First-principles data

* CeBr3Cl [Imma, no. 74]: r²SCAN+rVV10 nearest neighbours (Ce–Br) 2.67 Å, nearest neighbours (Ce–Cl) 2.72 Å
* La2ReO5 [I4/m]: r2SCAN r2SCAN gap without the coupling 1.30 eV
* Y2MnNi2 [Immm]: r2SCAN field gradient Vzz (Y) 3.31 ×10²¹ V/m², field gradient's asymmetry (Y) 0.53, field gradient Vzz (Mn) 7.66 ×10²¹ V/m², field gradient's asymmetry (Mn) 0.36, quadrupole coupling size (Mn) 61.1 MHz, highest NQR line (Mn) 17.9 MHz
* copper magnesium niobium oxide (CuMg2Nb2O8) [C2/c, no. 15]: r²SCAN+U other spins edge below the valence band top 0.18 eV, other spins edge above the conduction band bottom 1.88 eV
* iron iridium germanide (Fe14IrGe) [Cmmm, no. 65]: r2SCAN mean Bader basin volume (Fe) 11.5 Å³, mean Bader basin volume (Ir) 18.2 Å³, mean Bader basin volume (Ge) 14.6 Å³
* strontium chromium tin oxide (SrCr2SnO6) [R3, no. 146]: r²SCAN+U shifted to the HSE06 gap refractive index at 589 nm (across c) 2.17, refractive index at 589 nm (along c) 2.13
* potassium bismuth chloride (KBiCl4) [C2/c, no. 15]: HSE06 calculated least direct gap 4.84 eV, calculated band gap with spin-orbit coupling 3.65 eV, calculated least direct gap with spin-orbit coupling 3.71 eV
* Sr-Rh-Ag compound Sr6RhAg2 [P21/c, no. 14]: r2SCAN plasma frequency 1.97 eV, rms Fermi velocity 3.16 ×10⁵ m/s, resistivity times mean free path 43.8 ×10⁻¹⁶ Ω m², lowest plasma frequency 1.55 eV, highest plasma frequency 2.17 eV, resistivity times mean free path along best axis 36.5 ×10⁻¹⁶ Ω m²
* Cu2HgSnSe3S [Cm, no. 8]: HSE06 with spin–orbit coupling hole mass in the heaviest direction 1.1 m_e, hole density of states mass 0.81 m_e, effective density of valence states at 300 K 1.8e+19 per cm³
* Sc-Zr compound Sc5Zr3 [Pmm2, no. 25]: r2SCAN electrons outside the atoms per formula unit 0.47
* scandium manganese silicide (ScMn6Si6) [P6/mmm, no. 191]: r2SCAN electrons per atom (filled shells, Sc 3d) 2.0, band centre from the Fermi level (filled shells, Sc 3d) -2.34 eV, electrons per atom (filled shells, Mn 3d) 5.9, band centre from the Fermi level (filled shells, Mn 3d) -2.04 eV, electrons per atom (filled shells, Si 3p) 3.0, band centre from the Fermi level (filled shells, Si 3p) -3.70 eV
* C16H12F5NO2 [P21]: r²SCAN+rVV10 electron density of states mass 12 m_e, effective density of conduction states at 300 K 1.1e+21 per cm³, distance to the next conduction band 0.00 eV, hole mass 12 m_e, hole density of states mass 8.0 m_e, effective density of valence states at 300 K 5.7e+20 per cm³